Relaxed structures from a DFT study of an O vacancy near the interface of HfO2/SiO2 on Si(110)

They can include metastable forms and reference structures, such as a clean host or a free molecule. Learned potentials proposed many of the starting structures, and made any amorphous part.

A reaction's end (H6Hf34O129Si122), relaxed in HSE06:
291
Lattice="10.8885 0 0 0 11.549 0 -0.6497 0.8591 35.8661" pbc="T T T"
Si 2.399 5.863 0.191
Si 8.042 6.065 0.205
Si 6.797 4.008 0.324
Si 1.197 7.925 0.317
Si 6.708 8.017 0.261
Si 2.566 9.875 0.255
Si 7.908 10.074 0.333
Si 6.509 0.422 0.512
Si 8.124 2.081 0.5
Si 2.594 2.157 0.473
Si 1.248 0.239 0.552
Si 1.11 3.956 0.555
Si 3.942 5.981 2.081
Si 9.348 6.008 2.224
Si 5.312 7.931 2.184
Si 3.902 9.826 2.227
Si 5.383 4.096 2.257
Si 10.731 7.942 2.27
Si 9.336 9.879 2.26
Si 5.195 0.233 2.393
Si 10.779 0.192 2.443
Si 9.444 2.118 2.413
Si 3.95 2.209 2.371
Si 10.693 4.079 2.449
Si 2.602 6.005 4.107
Si 6.65 0.204 4.235
Si 6.675 4.093 4.215
Si 8.022 6.016 4.173
Si 1.199 7.912 4.196
Si 6.628 7.911 4.155
Si 2.577 9.816 4.195
Si 8.003 9.827 4.202
Si 1.259 0.208 4.297
Si 7.994 2.136 4.252
Si 2.554 2.182 4.258
Si 1.214 4.111 4.302
Si 5.287 0.215 6.138
Si 3.944 2.154 6.146
Si 5.297 4.08 6.122
Si 3.923 5.995 6.087
Si 9.368 6.005 6.113
Si 5.29 7.906 6.091
Si 10.751 7.909 6.137
Si 3.944 9.828 6.122
Si 9.37 9.826 6.133
Si 10.731 0.21 6.152
Si 9.377 2.146 6.171
Si 10.731 4.085 6.213
Si 1.236 0.206 8.022
Si 7.998 5.997 8.022
Si 6.618 7.902 8.023
Si 6.64 0.216 8.054
Si 2.582 2.144 8.063
Si 8.008 2.143 8.098
Si 1.217 4.063 8.132
Si 6.647 4.065 8.05
Si 2.587 5.976 8.058
Si 1.237 7.914 8.052
Si 2.592 9.834 8.059
Si 7.984 9.821 8.053
Si 9.423 6.006 9.888
Si 5.254 7.895 9.947
Si 10.707 11.737 9.862
Si 3.899 2.146 10.012
Si 9.412 2.13 10.009
Si 5.315 4.037 9.994
Si 3.922 5.94 10.024
Si -0.129 7.927 9.96
Si 3.916 9.835 10.025
Si 9.361 9.825 9.964
Si 5.274 11.761 9.965
Si -0.155 4.081 10.061
Si 2.374 2.176 11.841
Si 6.861 4.025 11.792
Si 8.092 6.001 11.777
Si 6.708 7.882 11.775
Si 1.128 11.739 11.751
Si 6.675 11.771 11.837
Si 1.249 7.875 11.872
Si 8.04 9.825 11.925
Si 8.111 2.058 11.974
Si 2.549 5.945 11.979
Si 2.529 9.851 11.966
Si 1.032 4.074 12.118
Si 5.378 4.105 13.518
Si 5.164 0.44 13.591
Si 3.844 2.347 13.585
Si 5.389 8.006 13.678
Si 4.109 9.928 13.743
Si -0.132 11.708 13.698
Si 4.075 6.007 13.79
Si 9.282 5.989 13.782
Si -0.076 7.774 13.779
Si 9.491 9.682 13.832
Si 9.218 1.889 14.112
Si 10.438 3.983 14.137
O 1.225 11.852 14.675
H 5.9 0.701 14.83
H 8.287 6.202 14.869
O 6.351 8.323 14.97
O 3.298 2.785 15.111
O 5.636 3.96 15.186
O 0.825 7.772 15.187
O 3.513 5.476 15.279
O 8.743 9.332 15.265
O 8.256 1.466 15.413
O 3.869 9.723 15.37
O 0.233 4.218 15.647
Si 4.112 4.033 15.832
Si 7.272 9.228 15.933
O 6.846 10.788 16.104
Si 1.242 11.509 16.241
O 0.43 10.119 16.364
Si 7.62 0.573 16.635
Si 0.928 8.594 16.564
Si 3.445 9.9 16.896
O 2.682 11.33 16.936
O 0.482 1.104 17.024
Si -0.151 4.476 17.184
O 2.428 8.657 17.167
O 9.381 5.355 17.346
O 4.045 3.915 17.419
O 7.196 8.505 17.36
O 6.54 1.403 17.539
O -0.031 8.008 17.695
O 8.776 11.622 17.656
O 10.404 3.136 18.015
O 1.029 5.229 17.994
O 4.52 9.914 18.107
Si 0.462 1.903 18.4
O 7.047 5.871 18.646
Si 8.636 5.735 18.706
O 1.921 2.287 19.002
Si 6.514 1.781 19.123
O 8.982 7.311 19.151
Hf 6.857 7.923 19.183
Si 10.482 7.981 19.243
Hf 3.647 3.702 19.334
O 7.314 3.137 19.365
Hf 9.107 11.111 19.514
O -0.127 1.004 19.648
Si 1.225 5.506 19.599
O 4.782 7.903 19.669
Si 4.231 9.478 19.664
O 5.005 2.048 19.751
O 2.81 5.54 19.822
O 7.711 9.594 19.934
O 7.25 0.586 19.987
O 0.569 6.947 19.999
O 10.372 9.42 19.976
O 8.99 4.967 20.084
O 2.736 9.794 20.128
O 0.555 4.325 20.469
O 5.01 4.774 20.494
Hf 6.985 4.538 20.725
O 5.229 10.116 20.761
O 6.699 6.714 21.018
Hf 1.596 1.46 21.071
O 2.983 2.945 21.122
Hf 4.492 6.635 21.425
Hf 6.905 10.753 21.644
O 9.027 11.269 21.551
O 3.157 12.031 21.806
Hf 10.078 4.604 21.924
Hf 4.568 2.111 21.983
O 3.099 7.958 22.018
O 0.716 11.202 21.988
O 6.37 3.06 22.082
O 9.526 7.457 22.109
Hf 2.472 9.986 22.134
Hf 9.986 9.427 22.249
O 8.071 5.014 22.497
O 5.63 12.017 22.635
O 9.406 2.841 22.731
O 7.804 9.222 22.684
O 0.989 2.163 22.825
O 3.395 5.559 22.786
Hf 7.73 7.098 22.82
O 0.947 8.759 22.917
O 0.497 5.526 22.961
O 5.607 7.378 23.112
Hf 10.147 0.864 23.26
Hf 1.774 6.948 23.428
O 3.736 2.883 23.731
Hf 7.541 2.838 23.777
O 3.733 9.996 23.773
O 8.203 0.898 23.881
O 9.866 10.493 23.921
O 5.953 4.625 24.49
Hf 3.992 4.85 24.55
Hf 4.862 8.477 24.629
O 6.216 10.133 24.596
Hf 4.876 11.663 24.562
Hf 1.873 2.324 24.75
O 8.328 6.56 24.728
O 6.033 1.813 24.846
O 3.337 7.078 24.817
O 0.162 1.192 25.044
O 3.049 0.781 25.262
O 2.094 4.292 25.303
O 0.718 6.783 25.305
Hf 8.229 10.531 25.321
O 7.922 3.439 25.669
O 9.476 9.05 25.898
Hf 7.13 5.372 26.034
O 5.888 7.065 26
Hf 9.793 7.214 26.048
O 8.928 11.946 26.452
O 4.508 9.219 26.589
O 5.11 11.792 26.619
O 3.911 5.42 26.685
Hf 6.402 2.27 26.783
O 1.573 2.067 26.907
Hf 1.744 5.725 26.851
O 7.283 10.004 27.022
Hf -0.127 12.049 27.085
O 4.398 2.55 27.282
O 8.622 6.028 27.3
Hf 3.193 0.819 27.431
O 1.658 10.822 27.417
O 6.264 4.192 27.475
Hf 4.504 7.352 27.479
O 0.146 4.663 27.587
O 2.499 7.551 27.63
O -0.011 7.318 27.853
Hf 5.671 10.284 27.929
H 8.135 8.637 28.159
Hf 1.124 9.008 28.304
O 6.825 1.278 28.436
Hf 4.398 4.227 28.448
O -0.424 1.731 28.518
O 2.452 4.581 28.509
H 8.151 8.058 28.631
O 10.318 10.228 28.619
Hf 1.015 3.061 28.708
O 5.355 8.551 28.936
Hf 9.783 5.713 28.989
O 4.996 6.087 29.043
O 4.211 11.447 29.033
O 2.604 1.86 29.292
O 8.271 4.73 29.842
O 8.048 11.135 29.866
Si 7.322 1.033 29.957
Si 9.481 10.373 30.04
O 1.769 8.916 30.102
O 0.169 4.368 30.162
O 4.692 3.326 30.331
O 9.758 7.123 30.385
O 8.304 2.193 30.481
Hf 4.086 1.166 30.597
Hf 5.478 7.296 30.633
O 6.012 0.908 30.885
O -0.449 11.345 30.941
O 7.298 7.907 30.991
Si 8.174 3.699 31.072
Si 8.876 8.306 31.058
O 4.033 8.358 31.386
Si 2.442 8.451 31.512
O 0.435 2.263 31.591
Si 0.053 3.845 31.712
Si 5.239 4.063 31.723
O 5.024 5.636 31.701
O 6.812 3.785 31.918
O 1.831 7.007 31.923
Si -0.197 0.842 32.126
O 9.393 3.986 32.125
O 3.311 11.787 32.138
O 1.081 4.629 32.679
O 9.171 8.521 32.65
O 2.053 9.496 32.67
O 4.407 3.174 32.82
O 9.306 1.112 32.916
Si 2.313 11.016 33.147
O 0.893 11.777 33.131
Si 1.269 6.176 33.178
O -0.211 6.633 33.606
Si 9.611 7.771 33.992
Si 4.359 3.11 34.447
Si 8.983 1.167 34.492
O 2.237 6.399 34.477
O 2.779 10.933 34.709
O 8.374 7.047 34.751
O 8.171 2.509 34.913
O 2.821 3.112 34.937
O 5.128 4.454 34.948
H 5.153 8.859 34.939
O 8.191 11.354 34.894
O 5.044 1.741 34.995
O -0.572 8.852 34.967
O -0.49 1.267 35.223
H -0.481 4.664 35.276

A reaction's end (H6Hf34O129Si122), relaxed in HSE06:
291
Lattice="10.8885 0 0 0 11.549 0 -0.6497 0.8591 35.8661" pbc="T T T"
Si 2.336 5.954 0.172
Si 7.976 6.061 0.247
Si 6.746 3.997 0.309
Si 1.096 7.992 0.301
Si 6.664 8.026 0.261
Si 2.538 9.892 0.258
Si 7.881 10.078 0.301
Si 2.555 2.188 0.441
Si 6.488 0.414 0.525
Si 8.098 2.082 0.472
Si 1.087 4.006 0.509
Si 1.225 0.26 0.552
Si 3.892 6.017 2.065
Si 5.326 4.114 2.236
Si 9.303 6.019 2.243
Si 5.276 7.955 2.187
Si 3.864 9.844 2.235
Si 9.301 9.908 2.243
Si 10.673 7.965 2.272
Si 10.76 0.208 2.446
Si 5.16 0.251 2.397
Si 9.425 2.135 2.385
Si 3.904 2.223 2.352
Si 10.673 4.101 2.419
Si 2.566 6.026 4.099
Si 6.617 0.229 4.235
Si 7.967 2.16 4.227
Si 6.632 4.109 4.196
Si 7.983 6.03 4.186
Si 1.161 7.93 4.188
Si 6.598 7.931 4.153
Si 2.541 9.833 4.199
Si 7.968 9.853 4.188
Si 1.227 0.227 4.305
Si 2.522 2.199 4.25
Si 1.181 4.128 4.285
Si 5.257 0.236 6.139
Si 3.912 2.173 6.14
Si 5.266 4.097 6.112
Si 3.893 6.013 6.078
Si 9.336 6.021 6.118
Si 5.261 7.924 6.089
Si 10.717 7.927 6.131
Si 3.916 9.846 6.121
Si 9.337 9.845 6.122
Si 10.697 0.23 6.153
Si 9.343 2.167 6.157
Si 10.702 4.102 6.202
Si 1.206 0.224 8.02
Si 6.617 4.082 8.042
Si 7.97 6.013 8.027
Si 1.208 7.931 8.044
Si 6.591 7.918 8.021
Si 7.956 9.838 8.046
Si 6.613 0.234 8.053
Si 2.553 2.161 8.059
Si 7.981 2.161 8.089
Si 1.189 4.08 8.124
Si 2.56 5.993 8.053
Si 2.564 9.851 8.057
Si 9.398 6.02 9.89
Si 5.23 7.91 9.945
Si 10.682 11.754 9.861
Si 9.386 2.147 10.001
Si 3.874 2.163 10.009
Si 5.29 4.052 9.988
Si 3.897 5.956 10.02
Si -0.154 7.942 9.954
Si 9.335 9.84 9.957
Si 3.892 9.85 10.022
Si 5.249 11.778 9.964
Si -0.178 4.096 10.057
Si 1.108 11.754 11.746
Si 2.355 2.19 11.842
Si 6.838 4.04 11.788
Si 8.072 6.014 11.783
Si 6.686 7.895 11.772
Si 6.652 11.786 11.836
Si 1.228 7.888 11.864
Si 8.017 9.841 11.92
Si 8.09 2.074 11.969
Si 2.529 5.958 11.978
Si 2.506 9.864 11.961
Si 1.012 4.088 12.115
Si 5.359 4.116 13.517
Si 5.143 0.447 13.594
Si 3.827 2.357 13.589
Si 5.37 8.019 13.675
Si 4.085 9.935 13.738
Si -0.147 11.721 13.693
Si 4.056 6.017 13.793
Si 9.266 6.005 13.787
Si -0.094 7.792 13.771
Si 9.471 9.698 13.823
Si 9.206 1.904 14.103
Si 10.424 3.999 14.139
O 1.212 11.861 14.67
H 5.878 0.694 14.836
H 8.276 6.221 14.879
O 6.333 8.343 14.964
O 3.286 2.796 15.117
O 5.625 3.971 15.184
O 0.811 7.803 15.176
O 3.501 5.486 15.284
O 8.73 9.342 15.259
O 8.245 1.477 15.402
O 3.845 9.721 15.365
O 0.224 4.226 15.649
Si 4.103 4.043 15.836
Si 7.261 9.236 15.931
O 6.842 10.798 16.114
Si 1.237 11.528 16.238
O 0.414 10.145 16.374
Si 7.623 0.584 16.631
Si 0.908 8.617 16.558
Si 3.429 9.905 16.892
O 2.678 11.341 16.929
O 0.498 1.139 17.019
Si -0.144 4.489 17.189
O 2.405 8.671 17.17
O 4.047 3.923 17.425
O 9.388 5.368 17.356
O 7.188 8.501 17.352
O 6.55 1.419 17.535
O 8.791 11.642 17.643
O -0.055 8.022 17.681
O 10.42 3.155 18.034
O 1.042 5.246 17.989
O 4.505 9.915 18.101
Si 0.482 1.921 18.405
Si 8.643 5.747 18.715
O 7.055 5.885 18.653
O 1.94 2.304 19.01
Si 6.534 1.8 19.117
O 8.989 7.322 19.163
Hf 6.867 7.937 19.182
Si 10.488 7.996 19.237
Hf 3.662 3.71 19.344
O 7.322 3.164 19.355
Hf 9.131 11.125 19.498
O -0.097 1.006 19.646
Si 1.244 5.53 19.593
O 4.792 7.918 19.681
Si 4.237 9.491 19.665
O 5.026 2.053 19.754
O 2.83 5.553 19.818
O 7.728 9.62 19.893
O 7.282 0.613 19.979
O 0.593 6.974 19.983
O 10.386 9.433 19.972
O 9 4.982 20.095
O 2.749 9.798 20.156
O 0.573 4.363 20.478
O 5.026 4.783 20.506
Hf 7.001 4.548 20.736
O 5.252 10.146 20.734
O 6.71 6.724 21.025
Hf 1.625 1.446 21.075
O 3.012 2.933 21.128
Hf 4.514 6.644 21.432
O 9.053 11.28 21.538
Hf 6.933 10.764 21.617
O 3.185 12.02 21.817
Hf 10.103 4.646 21.934
Hf 4.603 2.089 21.979
O 3.117 7.962 22.044
O 0.735 11.19 22.004
O 6.399 3.056 22.079
O 9.558 7.456 22.121
Hf 2.501 9.985 22.167
Hf 10.009 9.435 22.253
O 8.088 5.028 22.515
O 7.8 9.212 22.616
O 9.449 2.875 22.728
O 5.671 12.004 22.658
O 1.023 2.154 22.821
O 3.425 5.565 22.792
Hf 7.75 7.114 22.826
O 0.529 5.541 22.991
O 0.967 8.768 22.956
O 5.624 7.373 23.133
Hf 10.149 0.873 23.252
Hf 1.805 6.956 23.458
O 3.793 2.883 23.723
Hf 7.577 2.877 23.779
O 3.789 9.992 23.802
O 8.232 0.95 23.874
O 9.813 10.496 23.915
O 6.021 4.633 24.474
Hf 4.053 4.83 24.531
Hf 4.956 11.66 24.6
Hf 1.917 2.308 24.74
Hf 4.897 8.463 24.66
O 6.281 10.1 24.664
O 8.356 6.649 24.753
O 3.362 7.063 24.848
O 6.096 1.817 24.892
O 0.202 1.179 25.024
O 3.127 0.801 25.259
O 2.13 4.283 25.262
O 0.735 6.806 25.359
Hf 8.263 10.531 25.431
O 8.001 3.47 25.672
Hf 7.181 5.382 26.04
O 5.907 7.038 26.024
O 9.625 9.157 25.977
Hf 9.822 7.294 26.092
O 8.909 12.037 26.468
O 4.533 9.155 26.641
O 5.181 11.718 26.65
O 3.963 5.359 26.667
Hf 6.543 2.25 26.817
Hf 1.8 5.671 26.808
O 1.614 2.088 26.91
O 7.36 9.923 27.141
Hf -0.096 12.117 27.066
O 4.506 2.485 27.277
O 8.615 6.134 27.321
O 1.743 10.845 27.309
Hf 3.242 0.803 27.428
O 6.32 4.179 27.469
Hf 4.526 7.281 27.507
O 0.181 4.736 27.594
O 2.506 7.5 27.634
O -0.09 7.473 27.947
Hf 5.69 10.186 27.968
Hf 1.186 9.055 28.215
Hf 4.438 4.139 28.427
O 6.938 1.286 28.499
O -0.433 1.832 28.474
O 2.5 4.54 28.478
O -0.412 10.486 28.528
Hf 1.042 3.098 28.745
Hf 9.761 5.799 29.001
O 5.367 8.452 29.017
O 4.239 11.393 29.029
O 4.957 5.998 29.061
O 2.631 1.836 29.288
O 8.272 4.713 29.734
Si 7.412 1.055 30.028
O 1.804 9.047 30.021
Si 9.867 10.726 30.025
O 8.359 11.291 30.014
O 0.187 4.495 30.158
O 4.73 3.22 30.31
O 9.443 7.13 30.431
H 7.84 9.108 30.459
Hf 4.146 1.107 30.591
O 8.243 2.289 30.626
Hf 5.211 7.145 30.731
H 10.006 9.446 30.694
O 6.071 0.783 30.883
O -0.072 11.725 30.868
Si 8.117 3.837 31.068
Si 8.326 7.971 31.239
O 6.981 7.108 31.491
O 3.941 8.435 31.473
Si 2.351 8.599 31.488
O 0.492 2.508 31.706
Si 5.126 4.029 31.711
Si 0.023 4.054 31.727
O 4.547 5.505 31.688
O 6.73 4.037 31.865
O 1.686 7.175 31.868
O 9.346 4.178 32.1
Si -0.057 1.063 32.198
O 3.381 11.777 32.163
O 1.886 9.65 32.613
O 1.038 4.822 32.707
O 8.861 8.503 32.692
O 4.428 3.045 32.813
O 9.38 1.143 32.91
Si 1.206 6.367 33.169
Si 2.331 11.095 33.177
O 1.01 12.02 33.24
O -0.277 6.793 33.601
Si 9.481 7.847 34.019
Si 4.334 3.071 34.439
O 2.195 6.592 34.449
Si 8.946 1.172 34.467
O 2.791 10.892 34.728
O 8.352 7.03 34.836
O 8.117 11.368 34.828
O 8.124 2.518 34.868
O 2.79 3.116 34.908
O 5.102 4.426 34.914
H 5.11 8.86 34.94
O 4.994 1.71 35.023
O 10.195 8.963 34.959
H -0.515 4.711 35.24
O -0.578 1.245 35.283

A reaction's end (H4Hf34O129Si122), relaxed in HSE06:
289
Lattice="10.8885 0 0 0 11.549 0 -0.6497 0.8591 35.8661" pbc="T T T"
Si 2.388 5.869 0.189
Si 8.035 6.067 0.199
Si 6.789 4.011 0.321
Si 1.183 7.93 0.305
Si 6.7 8.019 0.258
Si 2.558 9.877 0.251
Si 7.899 10.076 0.333
Si 6.501 0.424 0.511
Si 8.116 2.084 0.501
Si 2.587 2.161 0.47
Si 1.243 0.241 0.554
Si 1.102 3.959 0.551
Si 3.932 5.985 2.079
Si 9.339 6.01 2.219
Si 5.304 7.933 2.182
Si 3.893 9.827 2.224
Si 5.374 4.1 2.254
Si 10.721 7.946 2.262
Si 9.327 9.883 2.26
Si 5.185 0.236 2.39
Si 10.771 0.195 2.442
Si 9.436 2.121 2.413
Si 3.942 2.212 2.369
Si 10.685 4.082 2.446
Si 2.592 6.008 4.105
Si 6.64 0.207 4.233
Si 6.666 4.096 4.213
Si 8.014 6.019 4.17
Si 1.189 7.915 4.189
Si 6.619 7.913 4.153
Si 2.568 9.818 4.192
Si 7.993 9.83 4.201
Si 1.25 0.211 4.296
Si 7.985 2.139 4.251
Si 2.546 2.185 4.256
Si 1.205 4.114 4.3
Si 5.277 0.217 6.136
Si 3.935 2.157 6.145
Si 5.288 4.083 6.12
Si 3.913 5.997 6.085
Si 9.359 6.008 6.11
Si 5.281 7.908 6.088
Si 10.742 7.912 6.132
Si 3.935 9.83 6.119
Si 9.36 9.829 6.131
Si 10.722 0.213 6.151
Si 9.367 2.148 6.17
Si 10.721 4.088 6.21
Si 1.226 0.209 8.021
Si 6.637 4.067 8.049
Si 7.989 5.999 8.02
Si 1.227 7.916 8.048
Si 6.609 7.904 8.021
Si 6.631 0.218 8.053
Si 2.572 2.147 8.062
Si 7.999 2.145 8.097
Si 1.208 4.065 8.131
Si 2.578 5.978 8.057
Si 2.582 9.836 8.056
Si 7.975 9.824 8.051
Si 9.413 6.007 9.886
Si 5.244 7.896 9.944
Si 10.698 11.74 9.861
Si 3.89 2.149 10.012
Si 9.402 2.133 10.008
Si 5.305 4.039 9.992
Si 3.912 5.942 10.023
Si -0.139 7.928 9.956
Si 3.906 9.837 10.022
Si 9.351 9.827 9.962
Si 5.263 11.763 9.964
Si -0.164 4.082 10.06
Si 1.119 11.742 11.749
Si 2.366 2.178 11.843
Si 6.85 4.027 11.792
Si 8.083 6.002 11.776
Si 6.699 7.883 11.771
Si 6.663 11.773 11.837
Si 1.239 7.875 11.868
Si 8.03 9.828 11.923
Si 8.1 2.06 11.972
Si 2.541 5.946 11.98
Si 2.516 9.852 11.961
Si 1.023 4.076 12.119
Si 5.37 4.105 13.522
Si 5.151 0.436 13.592
Si 3.836 2.347 13.589
Si 5.38 8.007 13.671
Si 4.095 9.924 13.737
Si -0.142 11.712 13.696
Si 4.067 6.006 13.793
Si 9.273 5.992 13.781
Si -0.087 7.779 13.774
Si 9.481 9.687 13.828
Si 9.207 1.893 14.109
Si 10.428 3.987 14.137
O 1.215 11.86 14.674
H 5.885 0.686 14.834
H 8.28 6.208 14.87
O 6.344 8.334 14.959
O 3.291 2.786 15.115
O 5.629 3.961 15.19
O 0.813 7.779 15.182
O 3.507 5.477 15.283
O 8.736 9.336 15.263
O 8.244 1.47 15.407
O 3.852 9.707 15.363
O 0.222 4.218 15.648
Si 4.106 4.034 15.837
Si 7.265 9.23 15.93
O 6.841 10.79 16.112
Si 1.237 11.514 16.239
O 0.42 10.127 16.361
Si 7.614 0.579 16.634
Si 0.911 8.6 16.559
Si 3.432 9.893 16.889
O 2.68 11.329 16.926
O 0.49 1.111 17.03
Si -0.156 4.477 17.187
O 2.409 8.657 17.167
O 4.039 3.915 17.426
O 9.376 5.355 17.353
O 7.185 8.494 17.35
O 6.533 1.409 17.536
O -0.053 8.015 17.687
O 8.777 11.637 17.653
O 10.405 3.139 18.023
O 1.028 5.233 17.991
O 4.506 9.902 18.099
Si 0.465 1.907 18.408
O 7.039 5.875 18.643
Si 8.627 5.737 18.71
O 1.922 2.294 19.014
Si 6.508 1.788 19.12
O 8.973 7.313 19.154
Hf 6.849 7.925 19.176
Si 10.472 7.985 19.238
Hf 3.642 3.699 19.342
O 7.304 3.148 19.361
Hf 9.107 11.122 19.509
Si 1.223 5.513 19.596
O -0.122 1.005 19.654
O 4.774 7.903 19.673
Si 4.218 9.475 19.659
O 5.001 2.049 19.757
O 2.808 5.542 19.824
O 7.705 9.607 19.901
O 7.251 0.596 19.981
O 0.567 6.955 19.989
O 10.365 9.423 19.973
O 8.979 4.973 20.093
O 2.727 9.792 20.133
O 0.55 4.335 20.468
O 5.005 4.773 20.504
Hf 6.979 4.537 20.733
O 5.221 10.125 20.743
O 6.695 6.709 21.016
Hf 1.593 1.46 21.087
O 2.984 2.943 21.136
Hf 4.488 6.635 21.429
O 9.02 11.275 21.549
Hf 6.899 10.751 21.619
O 3.157 12.028 21.808
Hf 10.079 4.623 21.925
Hf 4.57 2.105 21.996
O 3.096 7.961 22.024
O 0.711 11.195 22
O 6.371 3.059 22.087
O 9.534 7.449 22.114
Hf 2.477 9.988 22.142
Hf 9.983 9.425 22.241
O 8.066 5.013 22.518
O 7.783 9.203 22.625
O 5.644 12.009 22.642
O 9.424 2.851 22.722
O 3.393 5.563 22.796
Hf 7.726 7.105 22.813
O 0.997 2.147 22.852
O 0.944 8.766 22.929
O 0.509 5.529 22.963
O 5.604 7.382 23.109
Hf 10.137 0.862 23.277
Hf 1.774 6.955 23.436
O 3.735 2.882 23.741
Hf 7.557 2.869 23.778
O 3.764 10.008 23.77
O 8.224 0.945 23.923
O 9.806 10.474 23.913
O 5.95 4.655 24.497
Hf 3.984 4.846 24.558
Hf 4.869 8.479 24.628
O 6.26 10.125 24.631
Hf 4.928 11.662 24.582
O 8.324 6.641 24.745
O 6.037 1.846 24.84
Hf 1.886 2.301 24.77
O 3.337 7.094 24.822
O 0.177 1.145 25.059
O 3.095 0.773 25.285
O 2.083 4.274 25.315
O 0.706 6.772 25.311
Hf 8.262 10.502 25.404
O 7.934 3.484 25.671
Hf 7.129 5.41 26.036
O 5.872 7.072 26.001
O 9.642 9.128 25.983
Hf 9.804 7.263 26.066
O 8.913 11.948 26.5
O 4.515 9.23 26.591
O 5.193 11.796 26.637
O 3.89 5.421 26.685
Hf 6.419 2.299 26.78
O 1.583 2.041 26.921
Hf 1.718 5.713 26.86
O 7.344 9.852 27.081
Hf -0.112 12.023 27.103
O 4.409 2.549 27.281
O 8.589 6.125 27.333
Hf 3.227 0.807 27.442
O 1.679 10.815 27.437
O 6.254 4.227 27.464
Hf 4.482 7.351 27.474
O 0.122 4.638 27.591
O 2.486 7.553 27.619
O 0.008 7.284 27.861
Hf 5.714 10.246 27.926
Hf 1.124 9.004 28.303
Hf 4.391 4.225 28.446
O 6.868 1.372 28.453
O -0.41 1.705 28.535
O 2.441 4.571 28.511
O 10.322 10.229 28.622
Hf 1.015 3.047 28.721
O 5.325 8.543 28.939
Hf 9.767 5.711 28.985
O 4.966 6.089 29.044
O 4.258 11.444 29.035
O 2.622 1.848 29.295
O 8.042 11.153 29.84
O 8.264 4.726 29.852
Si 7.341 1.064 29.964
Si 9.47 10.386 30.03
O 1.775 8.916 30.098
O 0.167 4.368 30.165
O 4.698 3.329 30.33
O 9.746 7.146 30.349
O 8.339 2.194 30.52
Hf 4.105 1.161 30.6
Hf 5.465 7.292 30.628
O 6.033 0.928 30.893
O 7.287 7.923 30.929
O -0.465 11.346 30.946
Si 8.86 8.316 31.033
Si 8.181 3.704 31.092
O 4.032 8.358 31.398
Si 2.44 8.453 31.512
O 0.429 2.267 31.59
Si 0.055 3.851 31.716
Si 5.242 4.061 31.724
O 5.03 5.634 31.704
O 6.814 3.782 31.93
O 1.826 7.01 31.919
Si -0.203 0.847 32.126
O 9.399 4.007 32.14
O 3.319 11.781 32.136
O 9.143 8.509 32.63
O 1.088 4.631 32.681
O 2.045 9.5 32.667
O 4.404 3.172 32.818
O 9.303 1.114 32.922
Si 2.312 11.018 33.143
O 0.895 11.784 33.124
Si 1.264 6.181 33.175
O -0.221 6.636 33.59
Si 9.598 7.771 33.975
Si 4.353 3.11 34.445
Si 8.977 1.168 34.496
O 2.228 6.408 34.476
O 8.366 7.049 34.744
O 2.774 10.935 34.707
O 8.166 2.511 34.916
O 2.815 3.113 34.935
O 5.121 4.455 34.945
O -0.58 8.854 34.947
H 5.145 8.862 34.937
O 8.183 11.356 34.895
O 5.037 1.742 34.993
O -0.495 1.265 35.225
H -0.489 4.669 35.272
